Calculated properties

- La4Ti2N4Te3S (Amm2, no. 38): r2SCAN volume per atom 21.0 Å3/atom
- AgIn (P21/m, no. 11): LDA density of electronic states g(E) within roughly 0.2 eV on either side of the Fermi level 0.297 states/eV per atom, Fermi-surface average of vF 10.88 10⁵ m/s
- ordered MoS1.2Se0.8 (Cm, no. 8), two-dimensional structure, number of layers: 2: HSE06+D3(BJ) theoretical bandgap 1.66 eV
- Au3Ag4In5 (Cm), Cd substituting for In (next to 4 Ag, 2 Au and 3 In), 1 in 15: HISS density of electronic states g(E) within roughly 0.4 eV on either side of the Fermi level 0.219 states/eV per atom